Computed values

BaHfRuAs2 in I-4m2, on the lattice of BaTaRuAs2; HSE06; density of states within about 0.2 eV of the Fermi energy 0.415 states/eV per atom
Ag2Au2SnSb in P4mm; OFR2; density of states within about 0.2 eV of the Fermi energy 0.312 states/eV per atom
BaAuGa3 in I4mm; PBEsol; density of states within about 0.2 eV of the Fermi energy 0.418 states/eV per atom; Hill-averaged shear modulus G_H 32.03 GPa; Hill-averaged Young's modulus 82.48 GPa; C11 102.3 GPa; C12 34.87 GPa; C13 52.27 GPa
CaMgZnAl in F-43m, at 6 GPa; OFR2; density of states within about 0.2 eV of the Fermi energy 0.273 states/eV per atom; mean carrier speed at the Fermi energy 9.662 10⁵ m/s
ZrPt2 in Immm, on the lattice of NbPt2; r2SCAN; density of states within about 0.2 eV of the Fermi energy 0.460 states/eV per atom; mean carrier speed at the Fermi energy 6.439 10⁵ m/s
9R copper; r2SCAN; density of states within about 0.2 eV of the Fermi energy 0.289 states/eV per atom; mean carrier speed at the Fermi energy 10.64 10⁵ m/s; free-carrier plasma energy averaged over all directions 8.879 eV; basal-plane Drude plasma energy ħω_p 8.836 eV; Drude plasma frequency for light polarized along c 8.963 eV; product of resistivity and electron mean free path, averaged over directions 6.854 10⁻¹⁶ Ω m²; vs experiment: Cu (Fm-3m): plasma energy 8.88 eV (Drude fit to measured dielectric function), plasma energy 9.04 eV (unscreened Drude value), plasma energy 8.76 eV (Drude fit to optical data)
Sr2TiAlO6 in Fm-3m; r2SCAN; density of states within about 0.2 eV of the Fermi energy 0.425 states/eV per atom
In5PBi2Sb2 in C2/m; HSE06; density of states within about 0.2 eV of the Fermi energy 0.357 states/eV per atom
MgLu2N in P63/mmc, on the lattice of MgSc2N; rev-vdW-DF2; density of states within about 0.2 eV of the Fermi energy 0.900 states/eV per atom
LaAl2Sb in P4/mmm; r2SCAN+SOC; density of states within about 0.2 eV of the Fermi energy 0.458 states/eV per atom
K2AuBr2Cl2 in Cmmm, -1.5% biaxial strain in the (001) plane; PBEsol; density of states within about 0.2 eV of the Fermi energy 0.395 states/eV per atom; strain energy 1.288 meV per atom; average in-plane stress (σ_xx + σ_yy)/2 (tensile > 0) -0.518 GPa
HfPt2Ga in P63/mmc, on the lattice of TiPt2Ga; r2SCAN+SOC; density of states within about 0.2 eV of the Fermi energy 0.368 states/eV per atom
Mg3Y2Hf in P4/mmm; PBEsol+SOC; density of states within about 0.2 eV of the Fermi energy 1.059 states/eV per atom
Nb3Se in Pm-3n; WC; density of states within about 0.2 eV of the Fermi energy 0.629 states/eV per atom
Pd7Ga in Fm-3m; HSE06; density of states within about 0.2 eV of the Fermi energy 0.942 states/eV per atom
LaNi2P2 in I4/mmm, on the lattice of ZrNi2P2; PBEsol; density of states within about 0.2 eV of the Fermi energy 0.291 states/eV per atom